DFT results

## tetragonal AlGa4Sb4As (I-4m2, No. 119)
MS0 results
harmonic mean of the directional hole effective masses: 0.082 m₀

## NbTi3CN3 (P3m1)
PET-OMat-S (machine-learned potential) results
remark: without LO-TO splitting
highest-frequency Γ mode without LO–TO splitting: 651 1/cm

## monoclinic AlNb (P21/m, No. 11), same cell size and shape as VAl
MS-B86bl results
computed energy gap: 0.00 eV

## tetragonal Nb2WSi2 (P4/mbm, No. 127)
r2SCAN+D3(BJ)-ATM results
computed energy gap: 0.00 eV

## triclinic K2Sb2STe2Se (P1, No. 1)
r²SCAN results
minimum optical phonon frequency ω_min at the Γ point (imaginary modes negative): 28.54 1/cm
one-third of the trace of the high-frequency dielectric tensor: 6.610
static refractive index n(0) averaged over directions: 2.571

## orthorhombic Li3Cl2At (Imm2, No. 44)
AM05 results
computed energy gap: 3.27 eV

## rhombohedral Hf2SrBaO6 (R3, No. 146)
r2SCAN+D3(BJ)-ATM results
harmonic mean of the directional hole effective masses: 2.563 m₀
highest Γ-point phonon frequency of the simulation cell: 678.3 1/cm

## trigonal MgSr2BaSi2O8 (P-3m1, No. 164), same cell size and shape as BaCa2MgSi2O8
r²SCAN results
minimum optical phonon frequency ω_min at the Γ point (imaginary modes negative): 81.91 1/cm